Calculated properties

Q: What does EAM (force field) give for NiAgCu<sub>2</sub> (P2) (+4.5% biaxial strain parallel to (001))?
A: The strain energy is 24.64 meV per atom and the average of the two in-plane principal stresses (tension taken as positive) is 5.898 GPa.

Task: estimate the SevenNet-l3i5+D3(BJ) (machine-learned potential) result for CdHgSe2 (P-4m2) (+0.5% biaxial strain in the (001) plane).
Answer: strain energy 0.142 meV per atom and average of the two in-plane principal stresses (tension taken as positive) 0.156 GPa

Q: What does SevenNet-l3i5 (machine-learned potential) give for Y<sub>3</sub>Sc<sub>2</sub>InN<sub>6</sub> (Cm) (+2% (001) biaxial strain, out-of-plane dimension fixed)?
A: The strain energy is 12.89 meV per atom and the average of the two in-plane principal stresses (tension taken as positive) is 7.319 GPa.

Task: estimate the GFN1-xTB (tight binding) result for gamma-copper(I) bromide (+3% (001) biaxial strain, out-of-plane dimension fixed).
Answer: strain energy 13.69 meV per atom and average of the two in-plane principal stresses (tension taken as positive) 2.797 GPa

Q: What does DFT-LDA give for In4SbP3 (P-43m) (+0.8% biaxial strain in the (001) plane)?
A: The strain energy is 0.769 meV per atom and the average of the two in-plane principal stresses (tension taken as positive) is 0.613 GPa.

Task: estimate the PET-OMat-S (machine-learned potential) result for stishovite (silica) (under uniaxial strain of -1.5% in the [100] direction).
Answer: strain energy 1.620 meV per atom and axial stress under uniaxial loading (tensile positive) -4.634 GPa

Q: What does EAM (force field) give for AlCoPtNi (Pmmm) (under uniaxial strain of -2% in the [001] direction)?
A: The strain energy is 0.875 meV per atom and the axial stress under uniaxial loading (tensile positive) is -1.030 GPa.

Q: What does MACE-MPA-0 (machine-learned potential) give for Ga<sub>3</sub>AlP<sub>3</sub>As (Cm) (uniaxially strained by +3% along [010], zero transverse strain)?
A: The strain energy is 8.434 meV per atom and the axial stress under uniaxial loading (tensile positive) is 4.087 GPa.

Q: What does DFT (PBEsol) give for In<sub>2</sub>Ga<sub>5</sub>As<sub>2</sub>Sb<sub>5</sub> (Cm) (+0.5% biaxial strain parallel to (100))?
A: The strain energy is 0.389 meV per atom and the average of the two in-plane principal stresses (tension taken as positive) is 0.505 GPa.

Q: What does DFT-LDA give for In<sub>3</sub>GaTe<sub>4</sub> (I422) (+1% biaxial strain parallel to (001))?
A: The strain energy is 0.954 meV per atom and the average of the two in-plane principal stresses (tension taken as positive) is 0.548 GPa.

Q: What does PET-OMAD-S (machine-learned potential) give for HfZrTi<sub>2</sub>Si<sub>4</sub> (Pm) (uniaxially strained by +3% along [010], zero transverse strain)?
A: The strain energy is 10.53 meV per atom and the axial stress under uniaxial loading (tensile positive) is 6.772 GPa.

Task: estimate the PET-OMAD-S (machine-learned potential) result for Ga<sub>2</sub>AlN<sub>3</sub> (Cm) (-1.5% biaxial strain parallel to (100)).
Answer: strain energy 5.411 meV per atom and average of the two in-plane principal stresses (tension taken as positive) -5.278 GPa

Task: estimate the PET-MAD-S 1.6 (machine-learned potential) result for PdAu (R-3m) (+0.5% biaxial strain parallel to (0001)).
Answer: strain energy 0.450 meV per atom and average of the two in-plane principal stresses (tension taken as positive) 0.882 GPa

Task: estimate the MACE-MPA-0 (machine-learned potential) result for RhCo (R-3m) (+1.2% biaxial strain parallel to (11-20)).
Answer: strain energy 4.976 meV per atom and average of the two in-plane principal stresses (tension taken as positive) 5.027 GPa

Task: estimate the MACE-MPA-0 (machine-learned potential) result for delta-tungsten mononitride (uniaxially strained by +1.5% along [11-20], zero transverse strain).
Answer: strain energy 5.174 meV per atom and axial stress under uniaxial loading (tensile positive) 10.83 GPa

Q: What does Stillinger-Weber (force field) give for Zn<sub>5</sub>S<sub>4</sub>Se (R3m) (under uniaxial strain of -0.5% in the [1-100] direction)?
A: The strain energy is 0.120 meV per atom and the axial stress under uniaxial loading (tensile positive) is -0.336 GPa.